Formula  Space group  Functional  Result
Y3GeO5(OH)3  P21/m  r2SCAN  number of electrons in occupied 4d states per Y atom 1.1; occupied Y 4d band centre relative to the VBM -2.46 eV; number of electrons in occupied 4s states per Ge atom 0.6; occupied Ge 4s band centre relative to the VBM -6.53 eV; number of electrons in occupied 4p states per Ge atom 0.9; occupied Ge 4p band centre relative to the VBM -3.72 eV
TlGd  P4/mmm, no. 123  r2SCAN  number of electrons in occupied 6p states per Tl atom 2.1; E_F-referenced center of mass of the occupied Tl 6p partial DOS -1.82 eV
NiK₃O₂  P4₂/mnm, no. 136  r2SCAN  number of electrons in occupied 3p states per K atom 5.9; occupied K 3p band centre relative to the VBM -14.97 eV; number of electrons in occupied 3d states per Ni atom 8.5; occupied Ni 3d band centre relative to the VBM -1.90 eV; number of electrons in occupied 2p states per O atom 5.2; occupied O 2p band centre relative to the VBM -3.46 eV
Eu(BH4)2  Pbcn  r2SCAN  number of electrons in occupied 5d states per Eu atom 0.9; occupied Eu 5d band centre relative to the VBM -6.72 eV; number of electrons in occupied 4f states per Eu atom 7.0; occupied Eu 4f band centre relative to the VBM -0.14 eV; number of electrons in occupied 2p states per B atom 2.7; occupied B 2p band centre relative to the VBM -5.29 eV
ZnIrMg₂  Pmmn, no. 59  r2SCAN  number of electrons in occupied 5d states per Ir atom 8.7; E_F-referenced center of mass of the occupied Ir 5d partial DOS -2.39 eV; number of electrons in occupied 3d states per Zn atom 10; E_F-referenced center of mass of the occupied Zn 3d partial DOS -7.56 eV
Ti₂Hf₃Sb₃  P6₃/mcm, no. 193  r2SCAN  number of electrons in occupied 5d states per Hf atom 3.3; E_F-referenced center of mass of the occupied Hf 5d partial DOS -2.40 eV; number of electrons in occupied 3d states per Ti atom 3.1; E_F-referenced center of mass of the occupied Ti 3d partial DOS -1.71 eV; number of electrons in occupied 5s states per Sb atom 1.4; E_F-referenced center of mass of the occupied Sb 5s partial DOS -10.91 eV
Rb2PaNpSe4  P2/m  r2SCAN+rVV10  number of electrons in occupied 4p states per Rb atom 6.0; E_F-referenced center of mass of the occupied Rb 4p partial DOS -12.61 eV; number of electrons in occupied 6d states per Pa atom 2.4; number of electrons in occupied 5f states per Pa atom 1.8; E_F-referenced center of mass of the occupied Pa 5f partial DOS -1.04 eV; number of electrons in occupied 6d states per Np atom 2.0
AuCsI₂Cl₂  P2₁/c, no. 14  r2SCAN+rVV10  number of electrons in occupied 3p states per Cl atom 5.5; occupied Cl 3p band centre relative to the VBM -2.09 eV
In₂MgLa₃  P3̄m1, no. 164  r2SCAN  number of electrons in occupied 5p states per In atom 2.2; E_F-referenced center of mass of the occupied In 5p partial DOS -1.34 eV
Al₂Rh₃Sc  P3̄m1, no. 164  r2SCAN  number of electrons in occupied 3d states per Sc atom 1.8; E_F-referenced center of mass of the occupied Sc 3d partial DOS -3.24 eV; number of electrons in occupied 4d states per Rh atom 8.4; E_F-referenced center of mass of the occupied Rh 4d partial DOS -3.25 eV; number of electrons in occupied 3p states per Al atom 2.1; E_F-referenced center of mass of the occupied Al 3p partial DOS -4.06 eV
YRuCuSi2  I-4m2  r2SCAN  number of electrons in occupied 4d states per Y atom 2.2; E_F-referenced center of mass of the occupied Y 4d partial DOS -2.87 eV; number of electrons in occupied 4d states per Ru atom 7.6; E_F-referenced center of mass of the occupied Ru 4d partial DOS -2.70 eV; number of electrons in occupied 3d states per Cu atom 9.6; E_F-referenced center of mass of the occupied Cu 3d partial DOS -4.01 eV
Mg₂Y  Pnma, no. 62  r2SCAN  number of electrons in occupied 4d states per Y atom 2.8; E_F-referenced center of mass of the occupied Y 4d partial DOS -1.11 eV
Ti₂NH  P3m1, no. 156  r2SCAN  number of electrons in occupied 3d states per Ti atom 2.8; E_F-referenced center of mass of the occupied Ti 3d partial DOS -2.82 eV; number of electrons in occupied 2p states per N atom 4.1; E_F-referenced center of mass of the occupied N 2p partial DOS -5.51 eV; number of electrons in occupied 1s states per H atom 1.2; E_F-referenced center of mass of the occupied H 1s partial DOS -6.78 eV
RuNi₆W₂  C2/m, no. 12  r2SCAN  number of electrons in occupied 5d states per W atom 5.0; E_F-referenced center of mass of the occupied W 5d partial DOS -3.63 eV; number of electrons in occupied 3d states per Ni atom 8.8; E_F-referenced center of mass of the occupied Ni 3d partial DOS -2.16 eV; number of electrons in occupied 4d states per Ru atom 7.4; E_F-referenced center of mass of the occupied Ru 4d partial DOS -3.46 eV
Sn₃InSr  Pnma, no. 62  r2SCAN  number of electrons in occupied 5p states per Sn atom 2.8; E_F-referenced center of mass of the occupied Sn 5p partial DOS -2.88 eV
ScSmSi  I4/mmm, no. 139  r2SCAN  number of electrons in occupied 5d states per Sm atom 2.2; E_F-referenced center of mass of the occupied Sm 5d partial DOS -1.67 eV; number of electrons in occupied 3d states per Sc atom 1.8; E_F-referenced center of mass of the occupied Sc 3d partial DOS -1.53 eV; number of electrons in occupied 3p states per Si atom 3.3; E_F-referenced center of mass of the occupied Si 3p partial DOS -2.08 eV